First-principles data

Crystal, Space group, Method, Magnitude of the largest tight-binding hopping matrix element of the frontier d bands [eV], Energy spread of the frontier d-orbital levels [eV], Energy width of the frontier d-orbital band [eV], Electronic dimensionality from the connectivity of the dominant hopping integrals
CuZnO₃H₃Cl, "P2₁/m, No. 11", DFT (PBEsol), 0.092, 0.00, 0.69, 1